Computed values

Compound & Space group & Method & Cell volume per atom [Å³ per atom] \\
\hline
monoclinic Zr6Si & P21/m, #11 & r²SCAN & 21.9 \\
Mn2(NH3)(NH2)N & P-1 & r2SCAN+rVV10 & 8.2 \\